Simulation summary

Q: What does PBE give for rhombohedral HfYC₂ in R3̄m, no. 166?
A: The theoretical density is 8.48 g cm⁻³, the atomisation energy per atom is 7.03 eV/atom and the density of states at the Fermi level is 0.49 per eV per atom.

Task: estimate the r2SCAN result for tetragonal Be₃Ni₂ in I4/mmm, no. 139.
Answer: bulk elastic modulus 181 GPa

Q: What does r2SCAN+rVV10 give for monoclinic Na₂Sb₂C₂O₄F₆ in C2/c, no. 15?
A: The bulk elastic modulus is 34 GPa.

Task: estimate the r2SCAN+D4 result for Au6SeS3 in Cm.
Answer: theoretical density 9.78 g cm⁻³

Task: estimate the r2SCAN result for rhombohedral Au₄Zr₈C₃ in R3̄m, no. 166.
Answer: ΔHf -0.63 eV/atom

Task: estimate the HSE06 result for NH₄I phase IV.
Answer: calculated lowest direct bandgap 4.67 eV

Q: What does r2SCAN+rVV10 give for PNH3Cl3 in P21/m?
A: The ΔHf is -0.66 eV/atom.

Task: estimate the r2SCAN result for RbNa3Th2F12 in P3.
Answer: magnetic moment per atom 0.00 Bohr magnetons per atom